Calculated properties

Ag₄CuIn (space group P3m1) by WC (remark: doubtful: it includes the strain energy of another functional's geometry) → energy of formation 0.1 eV per atom
AcZn2PN4 (space group I-42m), +0.75% biaxial strain in the (100) plane by HSE06 → calculated smallest direct gap 3.049 eV
LaPdSi (space group I4₁md), uniaxial ε_[110] = +2.25%, ε⊥ = 0 by r2SCAN → density of states within about 0.2 eV of the Fermi level 0.588 states/eV per atom, energy relative to the unstrained cell 4.584 meV/atom, uniaxial stress, positive in tension 2.870 GPa
NbCuNi₆ (space group Cmmm), (001) biaxial strain, ε = -3% by HSE06 → lowest optical phonon at the zone centre (negative if imaginary) 85.47 cm⁻¹
Rb3YCl6 (space group R-3) by r2SCAN → energy of formation -2.5 eV per atom
YPt₂Ge₂ (space group I4/mmm) by HSE06 → energy of formation -1.0 eV per atom
In₂SbBi (space group P-4m2) by SCAN0 (remark: doubtful: the k-mesh, or the interpolation on it, may be too coarse) → calculated band gap 0.7 eV
La₂ScZrP₄ (space group P2/m) by PET-OMAD-S (machine-learned potential) (remark: without LO-TO splitting) → top optical phonon 314 cm⁻¹
Nb2CdCl6 (space group C2/m) by LDA → volume 20 Å³ per atom
FeGaGe (space group F-43m) by vdW-DF3-opt2 → density of states within about 0.2 eV of the Fermi level 0.865 states/eV per atom, mean Fermi velocity 4.203 10⁵ m/s
Cd4SnTe5 (space group R3m), on the lattice of Cd4ZnTe5 by PBEsol → lowest optical phonon at the zone centre (negative if imaginary) -27.48 cm⁻¹
WRuAl₂ (space group Cmcm) by PET-MAD-S 1.6 (machine-learned potential) → shear modulus (Hill average) 38.32 GPa, Young's modulus (Hill average) 107.5 GPa, Poisson's ratio (Hill average) 0.402, longitudinal speed of sound in a polycrystal 4.913 km/s, transverse speed of sound in a polycrystal 1.985 km/s, elastic Debye temperature 274.7 K
SrCaAl2Si2O8F2 (space group C2) by mBEEF → volume 11 Å³ per atom
Pd4PtAg4 (space group I4/mmm) by EAM (force field) → volume 16 Å³ per atom
Sn4Se7S (space group R3m) by r2SCAN+rVV10 → density 5.559 g/cm³, mean distance to the nearest neighbour 2.670 Å, lattice constant a 7.608 Å, lattice constant c 18.95 Å, mean distance from Se to its 3 nearest neighbours 2.707 Å, mean distance from S to its 3 nearest neighbours 2.604 Å
half-Heusler TiPtGe, (110) biaxial strain, ε = +1.5% by PET-MAD-S 1.6 (machine-learned potential) → energy relative to the unstrained cell 6.382 meV/atom, mean in-plane stress, positive in tension 3.792 GPa